Simulation summary

According to r2SCAN ΔSCF on HSE06 geometries, a Ge atom (bonded to 1 Si at 2.41 Å and 2 Ge at 2.46 to 2.53 Å; 2.0 Å from the defect's centre; 2.0 Å into the Si0.5Ge0.5 from the interface) at a Si vacancy (charge -1; spin moment 1 μB; 0.7 Å into the Si0.5Ge0.5 from the interface) in a stack of pseudomorphic Si0.5Ge0.5/Si(001) (remark: atoms' shifts narrowly missed their lab check; one small model of the interface; the mean of any spin-split line) has a core-level Ge 2p binding-energy shift (relative to the mean line inside the Si0.5Ge0.5 without the defect) of -0.78 eV.

At the HSE06 ΔSCF level, a Ge atom (bonded to 1 F at 1.73 Å, 1 O at 1.74 Å and 2 Ge at 2.43 to 2.47 Å; bonded to the added F; 0.9 Å into the Ge from the interface) at a Ge dangling bond (backed by two Ge and one O) with added F (charge 0; 0.1 Å into the Ge from the interface) in a stack of GeO2/Ge(001) interface (remark: atoms' shifts narrowly missed their lab check; one small model of the interface) shows a core-level Ge 2p binding-energy shift (relative to the mean line inside the Ge without the defect) of 0.95 eV.